{"formula": "ZrMoP (10-10) surface", "sg": "No. 189", "case": "Zr termination above P", "xc": "r²SCAN", "outward shift δz of outer Zr atoms with respect to mid-slab [Å]": -0.17}
{"formula": "brownmillerite-type dicalcium aluminate", "case": "Li-on-Ca substitution", "xc": "r2SCAN with HSE06 band edges", "remark": "further charges may be stable", "E_ZPL (electron capture, initial charge 0) [eV]": 4.21, "relaxation energy for electron capture in charge state 0 [eV]": 1.17, "average phonon energy ⟨ħω⟩ for electron trapping at a defect of charge 0 [meV]": 68, "lower bound to the Huang-Rhys S factor for electron capture at a centre in charge state 0": 17.2, "classical ΔEb for nonradiative electron capture at charge 0 [eV]": 1.97, "photoluminescence peak energy for radiative recombination of a conduction-band electron with the defect in charge state 0 [eV]": 3.04}
{"formula": "AgCuAl2Te4", "sg": "No. 82", "case": "Cu vacancy defect, under the most favorable growth conditions for the defect", "xc": "r2SCAN+rVV10 with HSE06 band edges", "formation energy for EF in the middle of the band gap [eV]": -0.49}
{"formula": "Ta2Se3", "sg": "P21/m", "case": "(10-1) surface, ending in Se over Se and Se", "xc": "r²SCAN", "work function Φ [eV]": 4.56}
{"formula": "β-lithium boron nitride", "case": "B-on-N antisite, Wyckoff position 4e at (0.07, 0.56, 0.78)", "xc": "DD-RSH-CAM", "E(2+/+) - E_VBM [eV]": 0.29, "E_CBM - E(2+/+) [eV]": 5.64, "E(+/0) - E_VBM [eV]": 1.60, "donor ionization energy (+/0) [eV]": 4.32, "acceptor ionization energy (0/−) [eV]": 3.44, "E_CBM - E(0/−) [eV]": 2.48}
{"formula": "L21 Co2MnSn (110) surface", "case": "Co2MnSn termination above Co2MnSn", "xc": "r²SCAN", "work function Φ [eV]": 4.48}
{"formula": "BaRu2P2 (101) surface", "sg": "No. 139", "case": "P termination above Ru", "xc": "r²SCAN", "outward shift δz of outer P atoms with respect to mid-slab [Å]": -0.03}
{"formula": "Na2Li(NH2)3", "sg": "No. 84", "case": "native N interstitial", "xc": "r2SCAN with HSE06 band edges", "unpaired electron number in the q = +1 state": 0.00, "unpaired electron number in the q = 0 state": 1, "unpaired electron number in the q = -1 state": 0.00}
{"formula": "AgMg2InSe4 (110) surface", "sg": "No. 8", "case": "Se termination above Mg, from the bulk band edges", "xc": "HSE", "electron affinity χ [eV]": 4.25}
{"formula": "calcium fluoride (CaF2)", "sg": "No. 225", "case": "vacancy–O complex (v_F–O_F)", "xc": "PBE0", "remark": "the host may rearrange around O_F–v_F(+2)", "E(2+/+) - E_VBM [eV]": 2.03}
{"formula": "c-indium oxide", "case": "F–Ga complex (F_i–Ga_In)", "xc": "HSE", "remark": "Ga_In–F_i(+2) can rearrange into a lower defect; Ga_In–F_i can rearrange into a lower defect; shallow levels aren't counted", "highest stable q [e]": 2}
{"formula": "GaVO4", "sg": "Cmcm", "case": "interstitial V", "xc": "r2SCAN with HSE06 band edges", "E_ZPL (electron capture, initial charge +5) [eV]": 4.00, "relaxation energy for electron capture in charge state +5 [eV]": 0.58, "average phonon energy ⟨ħω⟩ for electron trapping at a defect of charge +5 [meV]": 78, "lower bound to the Huang-Rhys S factor for electron capture at a centre in charge state +5": 7.5, "classical ΔEb for nonradiative electron capture at charge +5 [eV]": 4.97, "photoluminescence peak energy for radiative recombination of a conduction-band electron with the defect in charge state +5 [eV]": 3.41}